Simulation summary

Crystal; Symmetry; System; Functional; Electronic DOS in a window of about ±0.4 eV centered on the Fermi energy [states/eV per atom]
Au4Al5Zn3; P-42m; neutral Al vacancy (site 1 of 4), 24-atom cell; PBE; 0.336